Computed values

With r²SCAN + SOC, we obtain for valence-band holes in ordered In0.25Ga1.75O3 (space group P-1) a peak τ-scaled power factor σS²/τ at 300 K of 13 ×10¹⁰ W/(m K² s), a peak τ-scaled power factor σS²/τ at 600 K of 16 ×10¹⁰ W/(m K² s) and a peak τ-scaled power factor σS²/τ at 900 K of 17 ×10¹⁰ W/(m K² s).
With HSE06 + SOC, we obtain for valence-band holes in Ba2LaTaO6 (space group P21/c) a peak τ-scaled power factor σS²/τ at 300 K of 20 ×10¹⁰ W/(m K² s), a peak τ-scaled power factor σS²/τ at 600 K of 29 ×10¹⁰ W/(m K² s) and a peak τ-scaled power factor σS²/τ at 900 K of 35 ×10¹⁰ W/(m K² s).
Calculations on valence-band holes in ordered Cd0.5Zn0.5Te (space group R3m) with r²SCAN + SOC yield a peak τ-scaled power factor σS²/τ at 300 K of 5.2 ×10¹⁰ W/(m K² s), a peak τ-scaled power factor σS²/τ at 600 K of 16 ×10¹⁰ W/(m K² s) and a peak τ-scaled power factor σS²/τ at 900 K of 29 ×10¹⁰ W/(m K² s).
Calculations on n-type conduction in t-ZrO2 with r²SCAN + SOC yield a peak τ-scaled power factor σS²/τ at 300 K of 4.5 ×10¹⁰ W/(m K² s), a peak τ-scaled power factor σS²/τ at 600 K of 22 ×10¹⁰ W/(m K² s) and a peak τ-scaled power factor σS²/τ at 900 K of 45 ×10¹⁰ W/(m K² s).
With HSE06 + SOC, we obtain for valence-band holes in BeSnAsP (space group Cc) a peak τ-scaled power factor σS²/τ at 300 K of 7.0 ×10¹⁰ W/(m K² s), a peak τ-scaled power factor σS²/τ at 600 K of 26 ×10¹⁰ W/(m K² s) and a peak τ-scaled power factor σS²/τ at 900 K of 54 ×10¹⁰ W/(m K² s).
With HSE06 + SOC, we obtain for valence-band holes in Cs2NaAsO4 (space group P21/m) (remark: The holes are so heavy that they may hop rather than move in bands, which the calculation assumes) a peak τ-scaled power factor σS²/τ at 300 K of 10 ×10¹⁰ W/(m K² s), a peak τ-scaled power factor σS²/τ at 600 K of 14 ×10¹⁰ W/(m K² s) and a peak τ-scaled power factor σS²/τ at 900 K of 13 ×10¹⁰ W/(m K² s).
With r²SCAN + SOC, we obtain for n-type conduction in Cu2CdSiTeSe3 (space group Cm) (remark: The undoped crystal's own electrons and holes change the coefficient by 10 μV/K or more up to 10¹⁸ per cm³ at 900 K, and the second set's often at heavier doping and lower temperature too. Those values hang on the gap, and on giving electrons and holes the same relaxation time. r2SCAN usually makes a gap too narrow. HSE06 gives these bands a gap of 1.28 eV) a peak thermoelectric power factor per relaxation time at 300 K for a thermopower magnitude of 100 μV/K or more of 1.2 ×10¹⁰ W/(m K² s), a peak thermoelectric power factor per relaxation time at 600 K for a thermopower magnitude of 100 μV/K or more of 5.0 ×10¹⁰ W/(m K² s) and a peak thermoelectric power factor per relaxation time at 900 K for a thermopower magnitude of 100 μV/K or more of 17 ×10¹⁰ W/(m K² s).
With HSE06 + SOC, we obtain for valence-band holes in BaTaSbO6 (space group P-31c) a peak τ-scaled power factor σS²/τ at 300 K of 9.1 ×10¹⁰ W/(m K² s), a peak τ-scaled power factor σS²/τ at 600 K of 14 ×10¹⁰ W/(m K² s) and a peak τ-scaled power factor σS²/τ at 900 K of 16 ×10¹⁰ W/(m K² s).
Calculations on valence-band holes in YAgZnF6 (space group P-31c) with HSE06 + SOC (remark: The holes are so heavy that they may hop rather than move in bands, which the calculation assumes) yield a peak τ-scaled power factor σS²/τ at 300 K of 9.7 ×10¹⁰ W/(m K² s), a peak τ-scaled power factor σS²/τ at 600 K of 7.9 ×10¹⁰ W/(m K² s) and a peak τ-scaled power factor σS²/τ at 900 K of 6.2 ×10¹⁰ W/(m K² s).
With HSE06 + SOC, we obtain for valence-band holes in Ba2SrB6O12 (space group R-3c) a peak τ-scaled power factor σS²/τ at 300 K of 15 ×10¹⁰ W/(m K² s), a peak τ-scaled power factor σS²/τ at 600 K of 17 ×10¹⁰ W/(m K² s) and a peak τ-scaled power factor σS²/τ at 900 K of 16 ×10¹⁰ W/(m K² s).
Calculations on valence-band holes in Ba2MgP2 (space group Ibam) with HSE06 + SOC yield a peak τ-scaled power factor σS²/τ at 300 K of 11 ×10¹⁰ W/(m K² s), a peak τ-scaled power factor σS²/τ at 600 K of 32 ×10¹⁰ W/(m K² s) and a peak τ-scaled power factor σS²/τ at 900 K of 49 ×10¹⁰ W/(m K² s).
With HSE06 + SOC, we obtain for n-type conduction in ordered Mg0.125Zn0.875O (space group Cm) a peak τ-scaled power factor σS²/τ at 300 K of 2.1 ×10¹⁰ W/(m K² s), a peak τ-scaled power factor σS²/τ at 600 K of 5.9 ×10¹⁰ W/(m K² s) and a peak τ-scaled power factor σS²/τ at 900 K of 11 ×10¹⁰ W/(m K² s).
With HSE06 + SOC, we obtain for valence-band holes in UB2O6 (space group C2/c) a peak τ-scaled power factor σS²/τ at 300 K of 8.6 ×10¹⁰ W/(m K² s), a peak τ-scaled power factor σS²/τ at 600 K of 15 ×10¹⁰ W/(m K² s) and a peak τ-scaled power factor σS²/τ at 900 K of 18 ×10¹⁰ W/(m K² s).
With r²SCAN + SOC, we obtain for holes in antifluorite Na2S (space group Fm-3m) a peak τ-scaled power factor σS²/τ at 300 K of 33 ×10¹⁰ W/(m K² s), a peak τ-scaled power factor σS²/τ at 600 K of 63 ×10¹⁰ W/(m K² s) and a peak τ-scaled power factor σS²/τ at 900 K of 75 ×10¹⁰ W/(m K² s).
With HSE06 + SOC, we obtain for valence-band holes in Sb2S3 (space group C2/m) a peak τ-scaled power factor σS²/τ at 300 K of 15 ×10¹⁰ W/(m K² s), a peak τ-scaled power factor σS²/τ at 600 K of 29 ×10¹⁰ W/(m K² s) and a peak τ-scaled power factor σS²/τ at 900 K of 38 ×10¹⁰ W/(m K² s).
Calculations on n-type conduction in Sn(NH2)2F2 (space group C2/m) with r²SCAN + SOC yield a peak τ-scaled power factor σS²/τ at 300 K of 2.8 ×10¹⁰ W/(m K² s), a peak τ-scaled power factor σS²/τ at 600 K of 7.8 ×10¹⁰ W/(m K² s) and a peak τ-scaled power factor σS²/τ at 900 K of 14 ×10¹⁰ W/(m K² s).
Calculations on valence-band holes in CaPtO3 (space group Cmcm) with r²SCAN + SOC yield a peak τ-scaled power factor σS²/τ at 300 K of 30 ×10¹⁰ W/(m K² s), a peak τ-scaled power factor σS²/τ at 600 K of 42 ×10¹⁰ W/(m K² s) and a peak τ-scaled power factor σS²/τ at 900 K of 45 ×10¹⁰ W/(m K² s).
With HSE06 + SOC, we obtain for valence-band holes in SrCa2N2 (space group P-3m1) a peak τ-scaled power factor σS²/τ at 300 K of 19 ×10¹⁰ W/(m K² s), a peak τ-scaled power factor σS²/τ at 600 K of 43 ×10¹⁰ W/(m K² s) and a peak τ-scaled power factor σS²/τ at 900 K of 54 ×10¹⁰ W/(m K² s).
Calculations on n-type conduction in rock-salt CdS with HSE06 + SOC yield a peak τ-scaled power factor σS²/τ at 300 K of 6.4 ×10¹⁰ W/(m K² s), a peak τ-scaled power factor σS²/τ at 600 K of 18 ×10¹⁰ W/(m K² s) and a peak τ-scaled power factor σS²/τ at 900 K of 32 ×10¹⁰ W/(m K² s).
With HSE06 + SOC, we obtain for n-type conduction in YSbS3 (space group P21/m) a peak τ-scaled power factor σS²/τ at 300 K of 13 ×10¹⁰ W/(m K² s), a peak τ-scaled power factor σS²/τ at 600 K of 25 ×10¹⁰ W/(m K² s) and a peak τ-scaled power factor σS²/τ at 900 K of 33 ×10¹⁰ W/(m K² s).
Calculations on valence-band holes in Ag2InBS4 (space group I-4) with HSE06 + SOC yield a peak τ-scaled power factor σS²/τ at 300 K of 16 ×10¹⁰ W/(m K² s), a peak τ-scaled power factor σS²/τ at 600 K of 43 ×10¹⁰ W/(m K² s) and a peak τ-scaled power factor σS²/τ at 900 K of 58 ×10¹⁰ W/(m K² s).
With HSE06 + SOC, we obtain for n-type conduction in Ba7SrTi8O24 (space group I4mm) a peak τ-scaled power factor σS²/τ at 300 K of 9.1 ×10¹⁰ W/(m K² s), a peak τ-scaled power factor σS²/τ at 600 K of 23 ×10¹⁰ W/(m K² s) and a peak τ-scaled power factor σS²/τ at 900 K of 37 ×10¹⁰ W/(m K² s).
With HSE06, we obtain for valence-band holes in zircon-type TmVO4 a peak τ-scaled power factor σS²/τ at 300 K of 13 ×10¹⁰ W/(m K² s), a peak τ-scaled power factor σS²/τ at 600 K of 37 ×10¹⁰ W/(m K² s) and a peak τ-scaled power factor σS²/τ at 900 K of 55 ×10¹⁰ W/(m K² s).
Calculations on n-type conduction in CdAlSbTe (space group R3m) with HSE06 + SOC yield a peak thermoelectric power factor per relaxation time at 300 K for a thermopower magnitude of 100 μV/K or more of 1.3 ×10¹⁰ W/(m K² s) and a peak thermoelectric power factor per relaxation time at 600 K for a thermopower magnitude of 100 μV/K or more of 39 ×10¹⁰ W/(m K² s).
With r²SCAN + SOC, we obtain for n-type conduction in Ba2Nb2O7 (space group Cmc21) a peak thermoelectric power factor per relaxation time at 300 K for a thermopower magnitude of 100 μV/K or more of 5.2 ×10¹⁰ W/(m K² s).
With r²SCAN + SOC, we obtain for n-type conduction in BaCu2SnS4 (space group P3121) (remark: The undoped crystal's own electrons and holes change the coefficient by 10 μV/K or more up to 10¹⁸ per cm³ at 900 K, and the second set's often at heavier doping and lower temperature too. Those values hang on the gap, and on giving electrons and holes the same relaxation time. r2SCAN usually makes a gap too narrow. HSE06 gives these bands a gap of 1.60 eV) a peak τ-scaled power factor σS²/τ at 300 K of 1.5 ×10¹⁰ W/(m K² s), a peak τ-scaled power factor σS²/τ at 600 K of 4.1 ×10¹⁰ W/(m K² s) and a peak τ-scaled power factor σS²/τ at 900 K of 6.8 ×10¹⁰ W/(m K² s).
With HSE06 + SOC, we obtain for holes in Sr3CaO4 (space group Pm-3m) a peak τ-scaled power factor σS²/τ at 300 K of 36 ×10¹⁰ W/(m K² s), a peak τ-scaled power factor σS²/τ at 600 K of 95 ×10¹⁰ W/(m K² s) and a peak τ-scaled power factor σS²/τ at 900 K of 140 ×10¹⁰ W/(m K² s).
With r²SCAN + SOC, we obtain for n-type conduction in ilmenite MgSnO3 a peak τ-scaled power factor σS²/τ at 300 K of 2.3 ×10¹⁰ W/(m K² s), a peak τ-scaled power factor σS²/τ at 600 K of 6.4 ×10¹⁰ W/(m K² s) and a peak τ-scaled power factor σS²/τ at 900 K of 12 ×10¹⁰ W/(m K² s).
Calculations on holes in ZnAs2O4 (space group P21/c) with r²SCAN + SOC yield a peak τ-scaled power factor σS²/τ at 300 K of 12 ×10¹⁰ W/(m K² s), a peak τ-scaled power factor σS²/τ at 600 K of 20 ×10¹⁰ W/(m K² s) and a peak τ-scaled power factor σS²/τ at 900 K of 26 ×10¹⁰ W/(m K² s).
With r²SCAN + SOC, we obtain for valence-band holes in Zn4B6O12Te (space group I-43m) a peak τ-scaled power factor σS²/τ at 300 K of 18 ×10¹⁰ W/(m K² s), a peak τ-scaled power factor σS²/τ at 600 K of 18 ×10¹⁰ W/(m K² s) and a peak τ-scaled power factor σS²/τ at 900 K of 15 ×10¹⁰ W/(m K² s).
Calculations on n-type conduction in Ba2Ag2SbP (space group P-6m2) with HSE06 + SOC yield a peak τ-scaled power factor σS²/τ at 300 K of 16 ×10¹⁰ W/(m K² s), a peak τ-scaled power factor σS²/τ at 600 K of 54 ×10¹⁰ W/(m K² s) and a peak τ-scaled power factor σS²/τ at 900 K of 92 ×10¹⁰ W/(m K² s).
Calculations on electrons in MoAlB MAB phase (space group Cmcm) with r²SCAN + SOC (remark: The undoped crystal's own electrons and holes change the coefficient by 10 μV/K or more up to 10²¹ per cm³ at 300 K, up to 10²¹ at 600 K and up to 10²¹ at 900 K, and the second set's often at heavier doping and lower temperature too. Those values hang on the overlap, and on giving electrons and holes the same relaxation time. r2SCAN can close a real gap. HSE06 gives these bands no gap) yield a peak τ-scaled power factor σS²/τ at 300 K of 2.9 ×10¹⁰ W/(m K² s), a peak τ-scaled power factor σS²/τ at 600 K of 6.6 ×10¹⁰ W/(m K² s) and a peak τ-scaled power factor σS²/τ at 900 K of 8.0 ×10¹⁰ W/(m K² s).